Computed values

compound & symmetry & case & theory & result \\
\hline
Ta3TiC2Sn2 & P3m1 & neutral C vacancy (next to 6 Ta), 32-atom cell, from the pure elements & r²SCAN+SOC & defect formation energy 2.0 eV \\
MgLa2Y & C2/m & (100) surface, 10.5 Å film & PBEsol & work function 3.1 eV \\